Computed values

Task: estimate the r2SCAN meta-GGA result for the (111) surface of In2Ge2O7 (Fd-3m) (remark: may be polar).
Answer: surface energy per unit area 1.65 J/m^2